First-principles data

compound, space group, system, method, remark, result
gaseous GeH3(NCO), -, name: (isocyanato)germane, G0W0@ωB97X-D3(BJ)//ωB97X-D3(BJ), not checked against measurements, "negative of the energy of occupied level 6 relative to vacuum, counted from the highest, degenerate levels grouped 20.4 eV; negative of the energy of occupied level 7 relative to vacuum, counted from the highest, degenerate levels grouped 28.8 eV; negative of the energy of occupied level 8 relative to vacuum, counted from the highest, degenerate levels grouped 33.7 eV"
clean InAs(110), -, "neutral Ga atom on In's site, 1.57 nm² cell", ωB97M-V//r2SCAN+rVV10, r2SCAN+rVV10 missed its lab check, "segregation energy, 6th atomic layer → first (top) atomic layer (negative = favourable) 0.00 eV; E_seg (layer 6 → layer 2), negative if favorable -0.01 eV; E_seg (layer 6 → layer 3), negative if favorable -0.01 eV; ΔE_seg (L6 → L4), <0 favourable -0.01 eV"
the aqueous cleavage of the Si-O bond of SiF3-OGa(OH)2(H2O) (a cluster model of a silicate of Ga) by F⁻, -, "3 further explicit waters, etchant at 1 mol/L, associative path", ωB97M-V/SMD//B3LYP-D4, "this method missed its lab check; the metal has fewer neighbors than in many solids, so may react far more easily than its film; the metal may hold too few waters; forms with a further bridge, which can be much lower, were left out", ΔG‡ at 25 °C (maximum rise in G from the reactants or any prior minimum) 31.8 kJ mol⁻¹; base-10 logarithm of the per-bond Eyring rate in s⁻¹ at 25 °C and an etchant concentration of 1 mol L⁻¹ 7.2
Sr-doped monoclinic Hf0.5Zr0.5O2 (P21/c) with Sr on 3.12% of cation sites and charge-compensating vacancies on 1.56% of O sites, -, "coherent with the (111) plane of the polar phase at -1% biaxial strain, in its own most stable orientation, one SQS supercell (Zr16Hf15SrO63)", HSE06 on r2SCAN+rVV10 geometries, not checked against measurements; the monoclinic phase is strongly distorted, "energy difference from the polar Pca2_1 film, E − E_film(Pca2_1) 9.6 meV per formula unit"
reaction TiCl4(g) + 11/6 (CH3)2NNH2(g) → TiN(s) + 11/6 CH3NCH2(g) + 1/6 N2(g) + 4 HCl(g) + 1/2 NH3(g), -, -, r2SCAN+rVV10//rev-vdW-DF2, "this method missed its lab check, putting depositions too far uphill", "electronic contribution to the reaction energy 1.83 eV; ΔrG at 200 °C, pi = 1 bar for every gas -1.18 eV; ΔrG at 300 °C, pi = 1 bar for every gas -1.69 eV; ΔrG at 400 °C, pi = 1 bar for every gas -2.20 eV"
CH3CH2OH on Mo(110) precovered with 1.7 ethylbenzene molecules per nm², -, "1.75 nm² cell, PhEt: ethylbenzene", RPBE//rev-vdW-DF2, the same calculation in rev-vdW-DF2 missed its lab check on clean surfaces; the search may have missed a lower arrangement of the layer; the clean surface's cell may differ in width, ΔE_ads relative to the clean surface (positive = weaker adsorption) 0.29 eV
intermetallic OsAl, Pm-3m, "vacancy-mediated Li diffusion, on the Al sublattice, in a pair with one Al vacancy", PBEsol on r2SCAN geometries, "not checked against measurements; a lower, disordered structure isn't counted; in the lowest pair an atom of Os has filled the Al vacancy and left its own site empty", "vacancy–solute binding energy, positive for attraction 0.32 eV"
perovskite SrZrO3 containing 1 Sr vacancy and 2 interstitial H per 8 formula units, -, "most stable configuration found, fully relaxed, Pm symmetry, pseudocubic a ≤ b ≤ c, clamped single-domain values at 0 K", r2SCAN+rVV10 with PBEsol's Born charges and ε∞, "not checked against measurements; the cell is polar, so this may be a frozen ferroelectric's response", ΔD/(ε0 ΔE) along b between E = ±1 MV/cm 32.5; ΔPb from 0 to 1 MV/cm (E ∥ b) 2.79 μC cm⁻²; stored energy density at 1 MV/cm along the b axis 1.39 J/cm³